First-principles data

At the optB88-vdW//r²SCAN+rVV10 level, the reaction Ru(tmm)(CO)3 → Ru(tmm)(CO)2* + CO* (Ru(tmm)(CO)3 = tricarbonyl(trimethylenemethane)ruthenium) at a full inhibitor layer of iodoethane (bound by EtI → C2H5* + I*; 1.7 per nm²) on pristine TiN(100) (supercell area of 1.78 nm²) (remark: not checked against measurements) shows a reaction energy (from the separated reactants to the adsorbed products) of -1.36 eV.
According to r²SCAN+rVV10, the reaction MoO2Cl2 → MoO2Cl* + Cl* at a full inhibitor layer of iodoethane (bound by EtI → C2H5* + I*; 2.6 per nm²) on Mo (110), bare (supercell area of 1.54 nm²) (remark: not checked against measurements; the inhibitors move aside, over an unknown barrier) has a reaction energy (from the separated reactants to the adsorbed products) of -3.40 eV.
According to rev-vdW-DF2//r²SCAN+rVV10, the reaction [C2H5O]* + Ru(EtCp)2 → EtCp* + [C2H5O]Ru(EtCp) (Ru(EtCp)2 = bis(ethylcyclopentadienyl)ruthenium) at a full inhibitor layer of ethanol (bound by EtOH + OH* → C2H5O* + H2O; 3.4 per nm²) on amorphous MoO3 surface bearing 4.1 OH groups per square nanometer, a model of the native oxide on Mo metal (supercell area of 1.46 nm²) (remark: not checked against measurements; one patch of a glass that a learned potential made) has a reaction energy (from the separated reactants to the separated products) of 2.27 eV.
At the rev-vdW-DF2//r²SCAN+rVV10 level, the reaction Hf(NMe2)4 → HfC8H24N4(H)* (in which the surface's O-H bond parts, with what it took from the surface in brackets; Hf(NMe2)4 = tetrakis(dimethylamido)hafnium) on aminated monoclinic HfO2(001), with 3.8 bridging NH2 and 3.8 bridging OH per nm² (1.06 nm² cell) (remark: not checked against measurements; the slab has a lower form) shows a reaction energy (from the separated reactants to the adsorbed products, with the surface annealed) of -1.56 eV.
According to r²SCAN+rVV10, the reaction Si-H* + Si3H8 → Si-SiH2(SiH3)* + SiH4 on Si(110) slab with one H adsorbed on each Si atom of the top layer (supercell area of 1.25 nm²) (remark: not checked against measurements) has a reaction energy (from the separated reactants to the adsorbed products) of -0.40 eV, a reaction energy (from the separated reactants to the separated products) of -0.24 eV and a desorption energy of the gaseous product of 0.16 eV.
According to r²SCAN+rVV10, the reaction [C3H5O]* + HfCl4 → Cl* + [C3H5O]HfCl3* at a full inhibitor layer of acetone (bound by acetone → C3H5O* + ½ H2; 4.4 per nm²) on Ru (0001), bare (supercell area of 1.57 nm²) (remark: not checked against measurements) has a reaction energy (from the separated reactants to the adsorbed products) of -0.93 eV.
At the HSE06-D3(BJ)//r²SCAN+rVV10 level, the reaction Ru(EtCp)(dmpd) → C14H19Ru* + H* (by C-H scission; Ru(EtCp)(dmpd) = (2,4-dimethylpentadienyl)(ethylcyclopentadienyl)ruthenium) on amorphous WO3 surface bearing 4.1 OH groups per square nanometer, a model of the native oxide on W metal (supercell area of 1.46 nm²) (remark: not checked against measurements; its electronic state is in doubt; one patch of a glass that a learned potential made) shows a reaction energy (from the separated reactants to the adsorbed products, with the surface annealed) of -0.21 eV.
At the rev-vdW-DF2//r²SCAN+rVV10 level, the reaction HfCp(OMe)3 → C8H13HfO3* + H* (by C-H scission; HfCp(OMe)3 = (cyclopentadienyl)trimethoxohafnium) on clean (001) surface of C54-TiSi2 (supercell area of 1.57 nm²) (remark: not checked against measurements; other bonds change too; the slab has a lower form) shows a reaction energy (from the separated reactants to the adsorbed products) of -2.93 eV.